DFT results

1. tetragonal Al₃CuPr in I4mm: r2SCAN meta-GGA (remark: 4f moments left out) net magnetic moment μ 0.00 μ_B/atom